First-principles data

amorphous gallium-zinc oxide (2:1 Ga:Zn), Ga atom (bonded to 4 O; 3.23 Å from the defect) at an O vacancy holding two H (charge +2; as one H on metal and a hydroxyl; the missing O was bonded to 3 Ga; nearest metals Ga at 1.6 Å, Ga at 2.0 Å, Ga at 2.3 Å, Zn at 3.1 Å and Ga at 3.2 Å) | LAK on r2SCAN geometries (remark: such values missed their lab check; a learned potential made the glass) | ⁷¹Ga quadrupole coupling constant (C_Q) 16.2 MHz
the gas-phase ligand exchange Co(acac)2 + BH3 → CoH(acac) + BH2OC(CH3)(CHC(CH3)(O)), acac: acetylacetonate | ωB97X-D3(BJ) | distance between the newly bonded Co and H atoms in the first product 1.58 Å | Mayer bond index for the Co-H bond formed in the first product 0.98 | net atomic charge of Co in the first product by Hirshfeld partitioning 0.37 e | B-O bond length in the second product (bond formed by the reaction) 1.53 Å | Mayer bond order (MBO) of the newly formed B–O bond in the second product 1.58 | Hirshfeld charge on B in the second product 0.06 e
F on O's site in amorphous InGaZnO4 (cooled at 3 K/ps) | DD-PBE0 (remark: a learned potential made the glass; not checked against measurements; some sites trap no further electrons; some of its traps are shallow in r2SCAN, and may ionise in a larger cell) | transition energy E(+1/-1), standard deviation over sites 0.24 eV
amorphous indium-zinc oxide (1:5 In:Zn), Zn atom (bonded to 4 O; 3.61 Å from the defect) at an O vacancy holding one H (charge -1; as H on metal; the missing O was bonded to 3 In; nearest metals In at 2.1 Å, In at 2.1 Å, In at 2.3 Å, In at 3.5 Å and Zn at 3.5 Å) | DFT (r2SCAN) (remark: such values missed their lab check; a learned potential made the glass; it may ionize in a larger cell; metals trap two of the electrons, and in HSE06 such forms are almost never as stable as charge +1) | nuclear quadrupole coupling constant C_Q of ⁶⁷Zn 16.0 MHz | electric field gradient asymmetry parameter 0.48
substitutional Ta at a site 3.0 Å below the Mo(100) surface | RPBE on rescaled rev-vdW-DF2 geometries (remark: the same calculation in rev-vdW-DF2 missed its lab check on pure metals) | reaction energy ΔE for host + Ta(s) → Ta-substituted host + Mo(s) -0.51 eV | solute segregation energy (zero at the corresponding site 4.6 Å deep, negative where this site is more stable) -0.19 eV
bare Ir(111), Mo atom (in ClMoO2; bonded to 2 O and Cl, and to Ir of the surface) of the adsorbed product of the step MoO2Cl2 → MoO2Cl* + Cl*, coverage 0.98 per nm² | r2SCAN ΔSCF on r2SCAN+rVV10 geometries (remark: its lab check passed, but had no case like this; its calibration, in a metal, may not carry over; the product may have lower forms; less sure for a transition metal in a compound) | Mo 3d5/2 BE (vs. EF, one-point calibration to experiment) 229.67 eV
the aqueous cleavage of the Si-O bond of Si(CH3)2(OH)-OSiH3 (a cluster model of a low-k organosilicate) by acid hydrolysis with H3O⁺, 3 further explicit waters, etchant at 1 mol/L, associative path | LC-ωPBE-D3(BJ)/SMD//B3LYP-D4 (remark: this method missed its lab check; probably too high, as the hydronium must stay beside the bond) | relative Gibbs energy of the pre-reactive complex (25 °C, separated reactants as zero) 32.4 kJ mol⁻¹ | ΔG‡(TS1) vs. separated reactants (Si–O formation + H transfer, 25 °C) 105.2 kJ mol⁻¹ | free energy of the adduct intermediate relative to the isolated reactants at 25 °C 94.4 kJ mol⁻¹ | ΔG‡ of the second TS (Si–O scission with H transfer, 25 °C) measured from the separated reactants 104.4 kJ mol⁻¹ | G_rel of the product complex (25 °C, reference: infinitely separated reactants) 50.2 kJ mol⁻¹
sapphire (Al2O3), F_{O}-V_{Al}, most stable configuration of each charge state | hybrid DFT (HSE06) (remark: not checked against measurements) | relaxation volume in charge state -1 with the Fermi level at the valence band maximum 3.9 Å^3 | charge-state -1 relaxation volume, Fermi level pinned to the conduction band edge -4.3 Å^3
monoanion [Ni(C2O4)(OH)(H2O)3]⁻ in water solution, octahedral, triplet, ligand bound by 2 carboxyl O; ligand, in any protonation state: oxalate | ωB97M-V/SMD//B3LYP-D4 with no outer waters | Wiberg bond order, Ni–carboxyl O (minimum) 0.17 | highest Wiberg bond index for coordination of the ligand's carboxyl oxygen to nickel 0.18 | nickel–hydroxo Wiberg bond order (WBO) 0.27 | smallest WBI between Ni and a coordinated water molecule 0.13 | WBI_max(Ni–OH₂) 0.14
substitutional H at a site 4.1 Å below the Cu(111) surface, H sits at the side of the vacancy, whose formation is included | rev-vdW-DF2 (remark: this method missed its lab check on pure metals) | substitution energy (H taken from gaseous ½ H2, Cu returned to solid Cu) 1.29 eV
Br in place of one Ru atom 4.6 Å below the Ru(10-10) surface | rev-vdW-DF2 (remark: this method missed its lab check on pure metals) | E_sub (Br from HBr(g) − ½H2(g), Ru to Ru(s)) 4.25 eV
TiO2 with an amorphous structure, reaction Ti-O + HF → Ti-F + H-O of one molecule with one Ti-O bond, at one 1.79 Å bond picked for a low product, with the attacked Ti bonded to 5 O, and the leaving O to 2 Ti at an angle of 138° to the bond, with the molecule beside it, before it reacts | r2SCAN+rVV10 (remark: a learned potential made the glass; other bonds change too) | distance between the attacked Ti and the leaving O 1.81 Å | r(Ti_attacked–F_molecule) 2.34 Å | internuclear distance r from the transferred H to the F of the attacking molecule 0.99 Å | d(O_leaving–H_transferred) 2.75 Å